Calculated properties

Calculations on V₄CoRu₃ [Im3̄m] with HSEsol yield a computed band gap Eg of 0.00 eV. Calculations on the (010) surface plane of MgSiPAs [Cc] (d_slab = 4.1 Å) with r2SCAN yield a computed band gap Eg of 1.54 eV. Calculations on Cu₅Hg₂Ga [Fmmm] with WC yield a computed band gap Eg of 0.00 eV. With HSEsol, we obtain for the (001) surface plane of KFeCl₄ [P2₁/c] (d_slab = 14.6 Å) (remark: doubtful: the run may have ended in a false, metastable or unconverged electronic or spin state) a computed band gap Eg of 3.52 eV. Calculations on the (010) surface plane of Sc₂VC₂ [C2/c] (d_slab = 9.7 Å) with WC yield a computed band gap Eg of 0.00 eV. Calculations on the (100) surface plane of TaFePt₂ [I4/mmm] (d_slab = 5.7 Å) with HISS yield a computed band gap Eg of 0.00 eV. With LDA, we obtain for the (110) surface plane of TiTaIr₂ [P4/mmm] (d_slab = 10.2 Å) a computed band gap Eg of 0.00 eV. With r2SCAN+rVV10, we obtain for the (112̄0) surface plane of CoCu₂Al₄ [R3̄m] (d_slab = 6.9 Å) a computed band gap Eg of 0.00 eV. Calculations on the (100) surface plane of Hf₂Au₃ [P4/nmm] (d_slab = 5.3 Å) with HSE06 yield a computed band gap Eg of 0.00 eV. Calculations on the (010) surface of MgSc3Zn [Cmcm] (9.5 Å film) with PBEsol yield a computed band gap Eg of 0.00 eV. With optB88-vdW, we obtain for SrYPd2 [Pm] a computed band gap Eg of 0.00 eV. Calculations on the (111) surface plane of NbW [Fd3̄m] (d_slab = 14.8 Å) with HSE06 yield a computed band gap Eg of 0.00 eV. Calculations on Y₆Ru₅Ag [Immm] with HSE06 yield a computed band gap Eg of 0.00 eV. Calculations on TaTe₄Cl [C2/c] with LDA yield a computed band gap Eg of 0.15 eV. With r2SCAN, we obtain for an atomically thin sheet of ScSiSe₃ [R3̄] (1L) a computed band gap Eg of 1.63 eV. Calculations on Sc₄Pt₂CuZn [C2/m] with HISS+SOC yield a computed band gap Eg of 0.00 eV. With HISS, we obtain for the (110) surface of TiRu3Al2 [P4/mmm] (8.5 Å film) a computed band gap Eg of 0.00 eV. With r2SCAN, we obtain for a (110) surface slab of La₅AgZn₄ (thickness ≈ 8 Å, Au substituted for the outermost Ag) a computed band gap Eg of 0.00 eV. With HSE06, we obtain for Ga₅BN₆ [P6̄2m] a computed band gap Eg of 3.09 eV. Calculations on a sheet of MoNCl3 [P-1] (1 layer) with HISS yield a computed band gap Eg of 3.35 eV. With r2SCAN, we obtain for the (101̄0) surface plane of RbTlI₂ [R3̄m] (d_slab = 7.2 Å) a computed band gap Eg of 2.97 eV. With DD-r2SCANH, we obtain for NaLiCO₃ [P6₃/mmc] a computed band gap Eg of 7.65 eV. Calculations on the (112̄0) surface plane of Al₂C [P6₃/mmc] (d_slab = 9.3 Å) with vdW-DF-C09 yield a computed band gap Eg of 0.00 eV. With HSE06, we obtain for the (10-10) surface of MnNi3Ga2 [P-3m1] (10.5 Å film) a computed band gap Eg of 0.00 eV.